First-principles data

When the aqueous cleavage of the Si-O bond of Si(OH)3-OHf(OH)3 (a cluster model of a silicate of Hf) by HF (3 further explicit waters, etchant at 1 mol/L, associative path) is calculated with ωB97M-V/C-PCM//B3LYP-D4 (remark: this method missed its lab check; includes the metal's uptake of water; the metal may hold too few waters; forms with a further bridge, which can be much lower, were left out), the ΔG(separated reactants → reactant complex) at 25 °C is -75.2 kJ mol⁻¹, the free energy of the Si–F bond-forming transition state TS1 relative to the isolated reactants at 25 °C is -40.0 kJ mol⁻¹, the relative free energy ΔG of the adduct IM1 at 25 °C (separated reactants taken as zero) is -47.2 kJ mol⁻¹, the ΔG‡ of TS2 (2 H transfers) measured from the separated reactants at 25 °C is -19.7 kJ mol⁻¹, the G(INT2, adduct) − G(separated reactants) at 25 °C is -63.7 kJ mol⁻¹ and the ΔG(TS3, Si–O cleavage) vs. separated reactants at 25 °C is -33.8 kJ mol⁻¹.
When In-O bond breaking by F⁻(aq) in In2O3 modeled as an In(OH)F(H2O)-OIn(OH)2(H2O) cluster (3 additional explicit water molecules, 1 M etchant, pathway in which the metal first binds the incoming group) is calculated with LC-ωPBE-D3(BJ)/SMD//B3LYP-D4 (remark: this method missed its lab check; includes the metal's uptake of water; the metal may hold too few waters; forms with a further bridge, which can be much lower, were left out), the ΔG(separated reactants → reactant complex) at 25 °C is -32.1 kJ mol⁻¹, the free energy of the In–F bond-forming transition state TS1 relative to the isolated reactants at 25 °C is -6.7 kJ mol⁻¹, the ΔG of the intermediate vs. separated reactants (bond intact, new ligand other than H2O on the metal, 25 °C) is -41.8 kJ mol⁻¹ and the ΔG of the product complex vs. separated reactants (25 °C) is -9.1 kJ mol⁻¹.
When the aqueous cleavage of the Si-O bond of Si(OSiH3)2(OH)-OSiH3 (a cluster model of SiO2) by water (helped by acetic acid) (3 added explicit waters, c(etchant) = 1 mol/L, along the associative path) is calculated with r2SCAN-D4/SMD//B3LYP-D4 (remark: this method missed its lab check), the ΔG(separated reactants → reactant complex) at 25 °C is 10.9 kJ mol⁻¹, the free energy of the Si–O bond-forming transition state TS1 relative to the isolated reactants at 25 °C is 61.1 kJ mol⁻¹, the Gibbs free energy of the intermediate (adduct) relative to the separated reactants at 25 °C is 52.2 kJ mol⁻¹, the Gibbs energy change from the separated reactants to transition state 2 (Si–O bond scission accompanied by 2 hydrogen transfers) at 25 °C is 71.1 kJ mol⁻¹ and the ΔG of the product complex vs. separated reactants (25 °C) is 22.5 kJ mol⁻¹.
We ran PBE0-D3(BJ)/SMD//B3LYP-D4 on the aqueous cleavage of the Ga-O bond of Ga(OH)2(H2O)-OSn(OH)3 (a cluster model of an oxide of In, Ga, Zn or Sn, such as IGZO or ITO) by HCl (3 further explicit waters, etchant at 1 mol/L, its parts already together, a path on which the metal first binds the new group) (remark: this method missed its lab check; includes the metal's uptake of water; the metal may hold too few waters; forms with a further bridge, which can be much lower, were left out) and found that its ΔG(separated reactants → reactant complex) at 25 °C is -77.8 kJ mol⁻¹, its ΔG at 25 °C from the separated reactants to the first transition state (Ga–Cl bond formation with hydrogen transfer) is -70.6 kJ mol⁻¹, its ΔG of the intermediate vs. separated reactants (bond intact, new ligand other than H2O on the metal, 25 °C) is -92.7 kJ mol⁻¹ and its ΔG of the product complex vs. separated reactants (25 °C) is -89.7 kJ mol⁻¹.
We ran LC-ωPBE-D3(BJ)/SMD//B3LYP-D4 on Si–Si bond rupture in aqueous medium with F⁻ as the etching species (silicon represented by the cluster SiH2(OH)–SiH3) (3 added explicit waters, c(etchant) = 1 mol/L, along the associative path) (remark: this method missed its lab check) and found that its ΔG(separated reactants → reactant complex) at 25 °C is 24.5 kJ mol⁻¹, its free energy of the Si–F bond-forming transition state TS1 relative to the isolated reactants at 25 °C is 55.0 kJ mol⁻¹, its relative free energy ΔG of the adduct IM1 at 25 °C (separated reactants taken as zero) is 37.2 kJ mol⁻¹, its relative Gibbs energy of TS2 (Si-Si cleavage, 25 °C, separated reactants = 0) is 70.6 kJ mol⁻¹, its ΔG of the second intermediate vs. separated reactants (bond broken, new group bound to the center, 25 °C) is 67.6 kJ mol⁻¹ and its ΔG of the product complex vs. separated reactants (25 °C) is -52.3 kJ mol⁻¹.
When the silicon nitride wet-etch step in which two HF molecules cleave the Si-N bond of the model cluster SiF3-NHSiH3 in water (reactants plus 3 explicit H2O, preformed etchant complex conc. 1 M, associative mechanism) is calculated with ωB97M-V/C-PCM//B3LYP-D4 (remark: this method missed its lab check), the ΔG(separated reactants → reactant complex) at 25 °C is 37.2 kJ mol⁻¹, the ΔG at 25 °C from the separated reactants to the first transition state (Si–F bond formation with hydrogen transfer) is 43.5 kJ mol⁻¹, the relative free energy ΔG of the adduct IM1 at 25 °C (separated reactants taken as zero) is 22.6 kJ mol⁻¹, the G(INT2, adduct) − G(separated reactants) at 25 °C is -15.7 kJ mol⁻¹, the G(TS3) − ΣG(isolated reactants) for Si–F bond making with H transfer at 25 °C is -4.2 kJ mol⁻¹ and the Gibbs free energy change for forming the third intermediate (adduct) from the isolated reactants at 25 °C is -52.6 kJ mol⁻¹.
We ran r2SCAN-D4/SMD//B3LYP-D4 on Ti-N bond breaking at the oxidized surface of titanium nitride (modeled by the cluster TiF3-NH2) by an aqueous F⁻ etchant (3 additional explicit water molecules, 1 M etchant, pathway in which the metal first binds the incoming group) (remark: this method missed its lab check; includes the metal's uptake of water; the metal may hold too few waters) and found that its ΔG(separated reactants → reactant complex) at 25 °C is -90.6 kJ mol⁻¹, its free energy of the Ti–F bond-forming transition state TS1 relative to the isolated reactants at 25 °C is -69.0 kJ mol⁻¹, its ΔG of the intermediate vs. separated reactants (bond intact, new ligand other than H2O on the metal, 25 °C) is -133.1 kJ mol⁻¹, its G(TS2) − G(separated reactants) for the Ti–N bond-breaking step at 25 °C is -94.4 kJ mol⁻¹ and its ΔG of the product complex vs. separated reactants (25 °C) is -129.6 kJ mol⁻¹.
When the aqueous-phase reaction Si(GeH3)2(OH)-SiH3 + H2O (Si–Si cleavage, SiGe cluster model) (microsolvated by 3 additional waters, in pure water, direct adduct-free channel) is calculated with LC-ωPBE-D3(BJ)/SMD//B3LYP-D4 (remark: this method missed its lab check), the ΔG(separated reactants → reactant complex) at 25 °C is 12.1 kJ mol⁻¹, the relative Gibbs free energy of transition state 1 at 25 °C (Si–O bond making, Si–Si bond breaking and H transfer, separated reactants = 0) is 119.4 kJ mol⁻¹, the free energy at 25 °C of the bond-cleaved intermediate with a new group on the centre, relative to the isolated reactants is 108.2 kJ mol⁻¹, the relative Gibbs energy of TS2 (hydrogen transfer, 25 °C, separated reactants as zero) is 110.6 kJ mol⁻¹ and the ΔG of the product complex vs. separated reactants (25 °C) is -65.2 kJ mol⁻¹.